Calculations on Mn_2 on bare wz-ZnO(10-10) (most stable cluster geometry obtained, surface reaction not included) with rev-vdW-DF2 (remark: the same calculation in r2SCAN+rVV10 missed its lab check) yield a cluster binding energy per atom with respect to atoms in vacuum (> 0 if bound) of 2.57 eV.
With PBEsol, we obtain for Nb_2 on bare Ge(100)-p(2×2) with tilted (buckled) dimers (most stable cluster geometry obtained, surface reaction not included) (remark: the same calculation in r2SCAN+rVV10 missed its lab check; may include a change of the surface itself; rests on an intact structure that is metastable against reacting with the surface; the program warned about an electronic state) a cluster binding energy per atom with respect to atoms in vacuum (> 0 if bound) of 6.36 eV.
Calculations on a 2-atom Mg cluster on the bare m-HfO₂(-111) surface (most stable cluster geometry obtained, surface reaction not included) with HSE06+D3(BJ)//r2SCAN+rVV10 (remark: the same calculation in r2SCAN+rVV10 missed its lab check) yield a cluster binding energy per atom with respect to atoms in vacuum (> 0 if bound) of 0.99 eV.